Crystal	System	Theory	Remark	Result
am-InGaZnO₄	O atom (bonded to 1 In, 1 Ga and 1 Zn; to 1 In, 1 Ga and 2 Zn without the defect; 3.54 Å from the defect) at interstitial H (charge -1; as a hydroxyl; nearest metals Zn at 2.4 Å, Ga at 2.4 Å, Zn at 2.5 Å, In at 2.7 Å and In at 2.8 Å)	HSE06 on r2SCAN geometries	such values missed their lab check; a learned potential made the glass; metals trap two of the electrons, and in HSE06 such forms are almost never as stable as charge +1	¹⁷O quadrupolar coupling constant C_Q 4.95 MHz
Y replacing Al at the 180° (21-30) DW in wurtzite-phase AlN	IDB* wall with one kink per 2.5 unit cells, moving by kink propagation, q = 0, wall area per defect 82 Å²	HSE06 on r2SCAN+rVV10 geometries	not checked against measurements	activation energy of the single wall step that crosses the defect, taken in the easier direction 0.791 eV; activation energy of the single wall step that crosses the defect, taken in the harder direction 0.823 eV; largest overall uphill energy for the domain wall to get past the defect, easier of the two directions 1.167 eV; overall barrier to wall passage through the defect, higher-barrier direction 1.191 eV; activation energy for motion of an equal area of pristine domain wall 1.011 eV
Pca2_1 HfO₂:(La,Y) with 6.25% La and 6.25% Y on the cation sublattice and 3.12% charge-compensating V_O on the O sublattice	unstressed, a single quasi-random Hf₂₈La₂Y₂O₆₂ supercell, uniform P reversal in which polar and spacer layers trade places	HSE06 on r2SCAN+rVV10 geometries	-	computed E_gap (at the transition state) 5.30 eV
protonolysis reaction HfCl₄(g) + HCOOH(g) → Hf(HCOO)Cl₃(g) + HCl(g)	-	ωB97X-D3(BJ)	-	d(Hf-Cl) for the reacting bond of reactant 1 2.31 Å; Mayer bond order (MBO) of the reactive Hf–Cl bond in the first reactant 1.17; Hirshfeld partial charge on the Hf atom of the first reactant 0.66 e; second reactant's reacting H–O bond length 0.97 Å; Mayer bond order (MBO) of the reactive H–O bond in the second reactant 0.95